Computed values

We ran SevenNet-l3i5 (machine-learned potential) on NbV₃Au₂ (P-1) and found that its bulk modulus is 169 GPa.
When Ru₃TiAl₂ (P-3m1) is calculated with PET-OMAD-S (machine-learned potential), the bulk modulus is 202 GPa.